Pt5GaP (P4/mmm), on the lattice of Pt5SnP
functional: GGA-PBEsol
remark: without LO-TO splitting
maximum zone-center phonon frequency (no LO-TO splitting): 324 cm⁻¹